DFT results

Within HSE06, Cd2SeTe (Cm) is found to have a volume of 32.1 Å³ per atom.